First-principles data

RbNi2S3 (R-3m, No. 166)
functional: r2SCAN
hole effective mass in the ab plane: 7.7 m_e
hole mass parallel to the c-axis: 21 m_e